Computed values

1. amorphous HfO2 with 6.7 F per nm², reaction HfCl4* → Hf vacancy + HfCl4(g) at a top Hf atom (originally bonded to 5 F and 1 O), 1.19 nm² cell: ωB97M-V//r2SCAN+rVV10 (remark: not checked against measurements; a state may be metastable; one patch of a glass that a learned potential made; the surface is metastable, as it has a lower form) desorption energy (E_des) of the etch product 4.39 eV
2. clean a-Al2O3, reaction AlCl3(py)2* + 3 H* (on O) → Al vacancy holding 3 H + AlCl3(py)2(g) (py = pyridine) at a top Al atom (originally bonded to 3 O), surface area of 1.11 nm² per cell: HSE06-D3(BJ)//r2SCAN+rVV10 (remark: not checked against measurements; a state may be metastable; crowded by its periodic images; one patch of a glass that a learned potential made) desorption energy (E_des) of the etch product 2.56 eV
3. HfF4(100), reaction HfH4* → Hf vacancy + HfH4(g) at a top Hf atom (originally bonded to 6 F), 1.52 nm² cell: ωB97M-V//r2SCAN+rVV10 (remark: not checked against measurements) desorption energy (E_des) of the etch product 4.13 eV
4. amorphous AlOF (a-AlOF), reaction Al(PMe3)2* + 3 F* → Al vacancy + AlF3(PMe3)2(g) at a top Al atom (originally bonded to 4 F and 2 O), rebuilt surface, 1.39 nm² simulation cell: r2SCAN+rVV10 (remark: not checked against measurements; a state may be metastable; one site of one small amorphous model) desorption energy (E_des) of the etch product 4.05 eV
5. LiF (100), reaction LiI* → Li vacancy + LiI(g) at a top Li atom (originally bonded to 5 F), surface area of 1.18 nm² per cell: rev-vdW-DF2//r2SCAN+rVV10 (remark: not checked against measurements) desorption energy (E_des) of the etch product 2.86 eV
6. amorphous GaF3 (a-GaF3), reaction Ga(hfac)* + 2 F* → Ga vacancy + GaF2(hfac)(g) at a top Ga atom (originally bonded to 5 F), surface area of 1.39 nm² per cell: RPBE//r2SCAN+rVV10 (remark: not checked against measurements; one site of one small amorphous model) desorption energy (E_des) of the etch product 1.16 eV
7. fluorinated wurtzite ZnO(10-10), with 11.9 F per nm², reaction Zn(PEt3)* + 2 F* → Zn vacancy + ZnF2(PEt3)(g) at a top Zn atom (originally bonded to 4 F and 1 O), 1.34 nm² cell: RPBE//r2SCAN+rVV10 (remark: not checked against measurements; a state may be metastable; the surface is metastable, as it has a lower form) desorption energy (E_des) of the etch product 0.42 eV
8. α-AlF3(01-12) with an added AlF3 monomer, reaction Al(CH3)3* → Al(CH3)3(g) at the added Al atom (originally bonded to 5 F), surface area of 1.92 nm² per cell: r2SCAN+rVV10 (remark: not checked against measurements; a state may be metastable) desorption energy (E_des) of the etch product 2.05 eV
9. NiCl2(10-14), reaction Ni(CF3COO)* + Cl* → Ni vacancy + NiCl(CF3COO)(g) at a top Ni atom (originally bonded to 5 Cl), 1.44 nm² cell: ωB97M-V//r2SCAN+rVV10 (remark: not checked against measurements) desorption energy (E_des) of the etch product 3.43 eV
10. HfF4 (100), reaction Hf(CO)* + 4 F* → Hf vacancy + HfF4(CO)(g) at a top Hf atom (originally bonded to 6 F), surface area of 1.52 nm² per cell: RPBE//r2SCAN+rVV10 (remark: not checked against measurements) desorption energy (E_des) of the etch product 0.60 eV
11. F-covered monoclinic HfO2(-111), 18.3 F atoms/nm², reaction Hf(C2H5)2* + 2 F* → Hf vacancy + HfF2(C2H5)2(g) at a top Hf atom (originally bonded to already come out onto the surface, 6.3 Å from its site, and has 6 F), rebuilt surface, 1.31 nm² simulation cell: ωB97M-V//r2SCAN+rVV10 (remark: not checked against measurements; the surface has many rebuilt forms, and lower ones may exist; the surface is metastable, as it has a lower form) desorption energy (E_des) of the etch product 2.96 eV